DFT results

According to PBEsol, TiNa2F6 (P-31m) has a bulk modulus of 46 GPa. At the PET-MAD-S 1.6 (machine-learned potential) level, Lu8C3N (R-3m) shows a bulk modulus of 60 GPa.